FrRbAs3 (Fmmm) by r²SCAN+rVV10 -> volume 37.7 Å³/atom